Calculated properties

| Crystal | Symmetry | Theory | a-axis lattice constant [angstrom] | Lattice parameter c [angstrom] | Mass per unit volume [g cm⁻³] | ⟨dNN⟩ [angstrom] | Shortest bond length from Sb to its first coordination sphere [angstrom] | Maximum first-shell Sb–neighbour separation r_max [angstrom] |
|---|---|---|---|---|---|---|---|---|
| AlGaNSb | R3m, #160 | PBE+D3(BJ) | 3.138 | 25.08 | 5.414 | 2.115 | 2.718 | 2.718 |